Task: estimate the DFT-r2SCAN result for orthorhombic In2GaP3 (space group Imm2) (-0.8% [001] uniaxial strain).
Answer: distance from Ga to its farthest first-shell neighbor 2.408 angstrom